gaseous ZrCl(OMe), name: chloro(methoxo)zirconium | binary-encounter-Bethe (BEB) theory on Hartree-Fock orbitals with an ωB97M-V threshold (remark: not checked against measurements; its ionization threshold is unsure; Hartree-Fock's electronic state may differ from DFT's; a ground state's spin is unsure) | electron-impact ionization rate constant (Maxwellian EEDF, T_e = 2 eV): 1.1e-15 m³/s | electron-impact ionization rate constant (Maxwellian EEDF, T_e = 3 eV): 5.2e-15 m³/s | electron-impact ionization rate constant (Maxwellian EEDF, T_e = 5 eV): 2.4e-14 m³/s | electron-impact ionization rate constant (Maxwellian EEDF, T_e = 10 eV): 1e-13 m³/s
gaseous AlMe(NEt2), name: (diethylamido)(methyl)aluminium | binary-encounter-Bethe (BEB) theory on Hartree-Fock orbitals with an ωB97M-V threshold (remark: not checked against measurements) | electron-impact ionization rate constant (Maxwellian EEDF, T_e = 2 eV): 1e-15 m³/s | electron-impact ionization rate constant (Maxwellian EEDF, T_e = 3 eV): 5.8e-15 m³/s | electron-impact ionization rate constant (Maxwellian EEDF, T_e = 5 eV): 3e-14 m³/s | electron-impact ionization rate constant (Maxwellian EEDF, T_e = 10 eV): 1.4e-13 m³/s
gaseous InH2(OMe), name: dihydrido(methoxo)indium | binary-encounter-Bethe (BEB) theory on Hartree-Fock orbitals with an ωB97M-V threshold (remark: not checked against measurements) | electron-impact ionization rate constant (Maxwellian EEDF, T_e = 2 eV): 2.9e-16 m³/s | electron-impact ionization rate constant (Maxwellian EEDF, T_e = 3 eV): 2.2e-15 m³/s | electron-impact ionization rate constant (Maxwellian EEDF, T_e = 5 eV): 1.3e-14 m³/s | electron-impact ionization rate constant (Maxwellian EEDF, T_e = 10 eV): 6.6e-14 m³/s
gaseous ScCl2(SH), name: dichloro(sulfanyl)scandium | binary-encounter-Bethe (BEB) theory on Hartree-Fock orbitals with an ωB97M-V threshold (remark: not checked against measurements; Hartree-Fock's electronic state may differ from DFT's) | electron-impact ionization rate constant (Maxwellian EEDF, T_e = 2 eV): 2.8e-16 m³/s | electron-impact ionization rate constant (Maxwellian EEDF, T_e = 3 eV): 2.6e-15 m³/s | electron-impact ionization rate constant (Maxwellian EEDF, T_e = 5 eV): 1.8e-14 m³/s | electron-impact ionization rate constant (Maxwellian EEDF, T_e = 10 eV): 9.6e-14 m³/s
gaseous PCl2(OEt), name: dichloro(ethoxy)phosphine | binary-encounter-Bethe (BEB) theory on Hartree-Fock orbitals with an ωB97M-V threshold (remark: not checked against measurements) | electron-impact ionization rate constant (Maxwellian EEDF, T_e = 2 eV): 2.4e-16 m³/s | electron-impact ionization rate constant (Maxwellian EEDF, T_e = 3 eV): 2.3e-15 m³/s | electron-impact ionization rate constant (Maxwellian EEDF, T_e = 5 eV): 1.7e-14 m³/s | electron-impact ionization rate constant (Maxwellian EEDF, T_e = 10 eV): 9.7e-14 m³/s
gaseous SiF2(OEt), name: ethoxodifluorosilicon | binary-encounter-Bethe (BEB) theory on Hartree-Fock orbitals with an ωB97M-V threshold (remark: not checked against measurements) | electron-impact ionization rate constant (Maxwellian EEDF, T_e = 2 eV): 1.4e-16 m³/s | electron-impact ionization rate constant (Maxwellian EEDF, T_e = 3 eV): 1.2e-15 m³/s | electron-impact ionization rate constant (Maxwellian EEDF, T_e = 5 eV): 8.6e-15 m³/s | electron-impact ionization rate constant (Maxwellian EEDF, T_e = 10 eV): 5.5e-14 m³/s
gaseous SiH(OEt)2, name: diethoxohydridosilicon | binary-encounter-Bethe (BEB) theory on Hartree-Fock orbitals with an ωB97M-V threshold (remark: not checked against measurements) | electron-impact ionization rate constant (Maxwellian EEDF, T_e = 2 eV): 5e-16 m³/s | electron-impact ionization rate constant (Maxwellian EEDF, T_e = 3 eV): 3.2e-15 m³/s | electron-impact ionization rate constant (Maxwellian EEDF, T_e = 5 eV): 1.9e-14 m³/s | electron-impact ionization rate constant (Maxwellian EEDF, T_e = 10 eV): 1e-13 m³/s
gaseous SeO2Br, name: bromodioxoselenium | binary-encounter-Bethe (BEB) theory on Hartree-Fock orbitals with an ωB97M-V threshold (remark: not checked against measurements; its ionization threshold is unsure) | electron-impact ionization rate constant (Maxwellian EEDF, T_e = 2 eV): 1.1e-16 m³/s | electron-impact ionization rate constant (Maxwellian EEDF, T_e = 3 eV): 1.2e-15 m³/s | electron-impact ionization rate constant (Maxwellian EEDF, T_e = 5 eV): 9.2e-15 m³/s | electron-impact ionization rate constant (Maxwellian EEDF, T_e = 10 eV): 5.4e-14 m³/s